Computed values

Task: estimate the r²SCAN result for a Ga atom (bonded to 4 O; to 5 O without the defect; 1.69 Å from the defect) at an O vacancy with one H 4.0 Å away (charge +1; as H on metal; the missing O was bonded to 3 Ga; the metals nearest to the vacant site are Ga at 1.7 Å, Ga at 2.1 Å, Ga at 2.4 Å, Ga at 3.0 Å and Ga at 3.4 Å) in a-Ga-Zn-O (cation ratio Ga:Zn = 5:1) (remark: such values missed their lab check; a learned potential made the glass; includes a lasting rearrangement of the glass).
Answer: ⁷¹Ga C_Q 17.1 MHz and asymmetry parameter η of the electric field gradient tensor 0.18

Q: What does HSE06 on r2SCAN geometries give for a Ga atom (bonded to 4 O at 1.82 to 1.88 Å) (the lower in coupling of 2 such) in a-In-Ga-O (cation ratio In:Ga = 1:2) (pristine, quenched model 5) (remark: such values missed their lab check; a learned potential made the glass)?
A: The ⁷¹Ga C_Q is -14.2 MHz.

Q: What does HSE06 on r2SCAN geometries give for a Ga atom (bonded to 4 O; 3.76 Å from the defect) at an O vacancy (charge +2; the missing O was bonded to 2 Ga and 1 Zn; nearest metals Zn at 1.9 Å, Ga at 1.9 Å, Ga at 3.0 Å, Zn at 3.3 Å and Ga at 3.5 Å) in a-Ga-Zn-O (cation ratio Ga:Zn = 2:1) (remark: such values missed their lab check; a learned potential made the glass)?
A: The ⁷¹Ga C_Q is -16.4 MHz.

Task: estimate the r²SCAN result for a Ga atom (bonded to 4 O; 1.38 Å from the defect) at an O vacancy (charge +2; the missing O was bonded to 3 Ga; nearest metals Ga at 1.4 Å, Ga at 2.2 Å, Ga at 2.4 Å, Ga at 3.4 Å and Ga at 3.5 Å) in amorphous In-Ga oxide (In:Ga = 1:5) (remark: such values missed their lab check; a learned potential made the glass; the structure isn't a minimum in HSE06; includes a lasting rearrangement of the glass).
Answer: ⁷¹Ga C_Q -14.6 MHz and asymmetry parameter η of the electric field gradient tensor 0.32

Task: estimate the HSE06 on r2SCAN geometries result for a Ga atom (bonded to 4 O at 1.81 to 1.89 Å) in amorphous form of Ga2O3 (pristine, quenched model 6) (remark: such values missed their lab check; a learned potential made the glass).
Answer: ⁷¹Ga C_Q -19.4 MHz

Q: What does r²SCAN give for a Ga atom (with a share of the trapped electrons; neighbours O at 1.83 and 1.95 Å; H at 2.14 Å; nearest metal In at 2.68 Å; 2.06 Å from the defect) at an O vacancy holding one H (charge -1; as H on metal; the missing O was bonded to 3 Ga; nearest metals Ga at 1.5 Å, Ga at 2.1 Å, Ga at 2.4 Å, Ga at 3.7 Å and Ga at 3.8 Å) in amorphous In-Ga-Zn-O (In:Ga:Zn = 1:4:1) (remark: such values missed their lab check; a learned potential made the glass; metals trap two of the electrons, and in HSE06 such forms are almost never as stable as charge +1; the sign means little, as η is near 1)?
A: The ⁷¹Ga C_Q is -42.8 MHz and the asymmetry parameter η of the electric field gradient tensor is 0.92.